First-principles data

crystal & space group & system & functional & remark & result \\
\hline
Gd₃Sc₃TeO₁₂ & R3 & - & DFT-r2SCAN & - & enthalpy of formation -3.29 eV atom⁻¹ \\
KGaGeBrCl5 & P1 & - & DFT (LDA) & doubtful: it relaxed to a cell whose proportions differ from the given one's by over 8% & average volume per atom 25.4 Å3/atom \\
CaRu₂Sb₂ & I4/mmm & - & DFT-r2SCAN & - & average volume per atom 21.7 Å3/atom \\
YZrF₆ & Fm-3m & +1.5% strain along the [110] axis, no transverse cell relaxation & DFT-PBEsol & without LO-TO splitting & top zone-centre optical mode 519 1/cm \\